Calculated properties

We ran TASK on ZnHgBeTe3 (Imm2, No. 44) and found that its directionally averaged hole effective mass (harmonic mean) is 0.246 m₀. When ScSO (Cmce) is calculated with DFT (r2SCAN), the directionally averaged hole effective mass (harmonic mean) is 0.472 m₀. We ran DFT (r2SCAN) on ordered Rb0.5Li0.5Cl (P4/nmm, No. 129) (remark: doubtful) and found that its directionally averaged hole effective mass (harmonic mean) is 1.089 m₀. When SnGeSiO6 (P312, No. 149) is calculated with N12 (remark: doubtful), the directionally averaged hole effective mass (harmonic mean) is 3.204 m₀. We ran DFT (r2SCAN) on In2Tl2RbCs3Te4 (Pm, No. 6) and found that its directionally averaged hole effective mass (harmonic mean) is 0.981 m₀, its largest normal-mode wavenumber at the simulation cell's Brillouin-zone center is 124.6 1/cm and its mixing enthalpy with respect to Pm Cs2TlInTe2 and Pm Rb2TlInTe2 is -1.676 meV atom⁻¹. We ran DFT (LDA) on CaBiTe3 (C2/m) (remark: doubtful: the gap is so narrow that the bands may be inverted) and found that its directionally averaged hole effective mass (harmonic mean) is 0.292 m₀. We ran TASK on B3PAsSb (P3m1) and found that its directionally averaged hole effective mass (harmonic mean) is 0.221 m₀. We ran DFT (LDA) on AlPGeS (P3m1, No. 156) and found that its directionally averaged hole effective mass (harmonic mean) is 0.359 m₀, its G_VRH is 22.15 GPa, its E_Hill is 54.96 GPa, its C11 is 134.3 GPa and its C12 is 31.16 GPa. When Zn4TeS3 (Pm) is calculated with optB86b-vdW, the directionally averaged hole effective mass (harmonic mean) is 0.322 m₀. When LiAg2AsSe4 (I-4, No. 82) is calculated with r2SCAN+D3(BJ), the directionally averaged hole effective mass (harmonic mean) is 0.380 m₀. When Mg2Ge2As3P (C2, No. 5) is calculated with DFT (PBEsol), the directionally averaged hole effective mass (harmonic mean) is 0.173 m₀, the G_VRH is 26.04 GPa, the E_Hill is 68.17 GPa, the largest normal-mode wavenumber at the simulation cell's Brillouin-zone center is 357.3 1/cm, the mixing enthalpy with respect to I-42d MgGeP2 and I-42d MgGeAs2 is 1.635 meV atom⁻¹ and the Hill-averaged Poisson ratio is 0.309. When CoNbSi (F-43m, No. 216) is calculated with BEEF-vdW, the directionally averaged hole effective mass (harmonic mean) is 0.560 m₀, the G_VRH is 104.6 GPa, the E_Hill is 265.0 GPa, the C11 is 326.3 GPa and the C12 is 121.3 GPa. We ran MGGAC on Ga2Mg2S2Se3 (P-3m1, No. 164) and found that its directionally averaged hole effective mass (harmonic mean) is 0.654 m₀. We ran DFT (LDA) on Pb3SnSTe2Se (Pm, No. 6) (remark: doubtful: the gap is so narrow that the bands may be inverted) and found that its directionally averaged hole effective mass (harmonic mean) is 0.287 m₀. We ran DFT (PBEsol) on Li2CdPbO4 (I-42m) (remark: doubtful) and found that its directionally averaged hole effective mass (harmonic mean) is 2.416 m₀. When In2GaAlSb4 (I-4) is calculated with MS-B86bl (remark: doubtful: the gap is so narrow that the bands may be inverted), the directionally averaged hole effective mass (harmonic mean) is 0.043 m₀.